Calculated properties

- CdO₂ (space group No. 61): DFT-r2SCAN net magnetic moment 0.00 μB/atom
- K3Ba2N (space group P-3m1): DFT-r2SCAN net magnetic moment 0.00 μB/atom
- HfZnGa₂ (space group No. 123): DFT-PBEsol net magnetic moment 0.00 μB/atom
- KNa2PO4 (space group Pmn21): DFT-r2SCAN net magnetic moment 0.00 μB/atom
- K₂In₂BiSb (space group No. 12): r2SCAN+rVV10 net magnetic moment 0.00 μB/atom
- NaMoO₂(BrO₄) (space group No. 18): r2SCAN+rVV10 net magnetic moment 0.00 μB/atom
- ZnGa2GeAs4 (space group I-42m): HSE06+D3 net magnetic moment 0.00 μB/atom
- Ir3Sn3Ge4 (space group Im-3m): DFT-r2SCAN net magnetic moment 0.00 μB/atom